Computed values

crystal & symmetry & system & functional & lowest ω$_{opt}$(Γ) (< 0 if imaginary) [cm-1] \\
\hline
TiNbWC3 & P3m1 & - & MACE-MPA-0 (machine-learned potential) & 65.40 \\
YTiAl$_2$O$_6$ & I-42m, no. 121 & - & SevenNet-l3i5 (machine-learned potential) & -262.1 \\
AlSc2N3 & P-3m1 & - & LAK & 179.5 \\
InBP$_2$ & P-4m2, no. 115 & - & rSCAN & 134.0 \\
delta-WN & P-6m2, no. 187 & biaxially strained by -0.5% in the (11-20) plane & GGA-PBE & 467.6 \\
GeSi$_{11}$ & Pmm2, no. 25 & under uniaxial strain of +1% in the [010] direction & MACE-MPA-0 (machine-learned potential) & 88.43 \\
Ge$_3$Si$_5$ & Amm2, no. 38 & biaxially strained by +1% in the (100) plane & Tersoff (force field) & 124.3 \\
Ta6WB7 & C2/m & - & MACE-MPA-0 (machine-learned potential) & 117.7 \\
sodium indium scandium fluoride Na2InScF6 & Fm-3m & - & GGA-PBEsol & -124.2 \\
Mg$_3$SnO$_4$ & Pm-3m, no. 221 & - & GGA-PBE & -196.6 \\
SbAlNP & P3m1 & - & PET-OMAD-S (machine-learned potential) & -25.62 \\
cesium sodium lanthanum fluoride Cs2NaLaF6 & Fm-3m & - & PET-MAD-S 1.6 (machine-learned potential) & 42.34 \\